1. bare Ir(111), O atom (bonded to 3 Ir of the surface) of adsorbed atomic O, coverage 0.98 per nm²: r2SCAN+rVV10 O–Ir bond length to the surface 2.03 Å, z coordinate relative to the highest non-hydrogen atom of the slab without adsorbate 1.3 Å